L12 PdNi$_3$ (Pm$\bar{3}$m), (111) surface, 8.4 Å slab
functional: AM05
total magnetic moment per atom: 0.60 μB per atom

cotunnite-type CaH$_2$ (Pnma), (010) surface, 3.5 Å slab
functional: GGA-PBE
remark: doubtful: it includes the strain energy of another functional's geometry
γ$_{surf}$: 0.59 J m⁻²

matlockite-type YOCl, (100) surface, 9.8 Å slab
functional: DFT-LDA
remark: doubtful: it includes the strain energy of another functional's geometry
γ$_{surf}$: 1.10 J m⁻²

MgSnSb2 (R3m), neutral Cu interstitial, 28-atom cell, from the pure elements
functional: GGA-PBEsol
formation enthalpy: -0.11 eV

SrN$_2$ (I4/mmm), neutral strontium-site vacancy, 24-atom host supercell, N-rich regime
functional: PET-MAD-S 1.6 (machine-learned potential)
formation enthalpy: 0.74 eV

FePtAs (P$\bar{6}$2m)
functional: GGA-PBE
mean density of states in a window of roughly ±0.4 eV centred on E$_F$: 0.998 states/eV per atom
spin polarization near the Fermi level: -58.99 %
maximum local spin moment: 2.674 μ_B

delta′-Ti$_2$N (I4$_1$/amd), (001) surface, 11.0 Å slab
functional: optB86b-vdW
remark: doubtful: it includes the strain energy of another functional's geometry
γ$_{surf}$: 2.19 J m⁻²

Ni$_4$AgZn$_5$ (P4/mmm), nickel-site iron (site 2 of 2), x_Fe = 12.5%
functional: GGA-PBE
mean density of states in a window of roughly ±0.4 eV centred on E$_F$: 0.469 states/eV per atom
spin polarization near the Fermi level: -21.14 %
net μ$_{spin}$ per cell: 1.899 μ_B
maximum local spin moment: 2.158 μ_B

ordered WS$_{1.25}$Se$_{0.75}$ (P1), neutral sulfur-on-selenium antisite defect (site 3 of 3), 24-atom supercell, elemental reference states
functional: r2SCAN+rVV10
remark: doubtful: it includes the strain energy of another functional's geometry
formation enthalpy: -0.61 eV

ordered Mg$_{0.5}$Zn$_{0.5}$O (P3m1), oxygen-site nitrogen (site 6 of 6), site fraction 1/18
functional: GGA-PBEsol
remark: doubtful: the moment doesn't fit the electron count, so bands are partly filled on this k-mesh
net μ$_{spin}$ per cell: 0.751 μ_B
maximum local spin moment: 0.231 μ_B

ordered Si$_{0.5}$Ge$_{0.5}$ (Imm2), germanium-site sulfur (site 1 of 5), x_S = 20%
functional: GGA-PBEsol
unit-cell edge length a: 4.078 Å
b: 4.078 Å
lattice constant c: 24.91 Å
doped-site bond distance d$_{avg}$, averaged over the 4 nearest neighbours: 2.270 Å
per-atom volume change ΔV/V$_0$: -2.561 %

Mo$_6$SnS$_8$ (R$\bar{3}$), neutral sulfur-site vacancy (3-fold site), 30-atom supercell, elemental reference states
functional: PET-MAD-S 1.6 (machine-learned potential)
formation enthalpy: 2.54 eV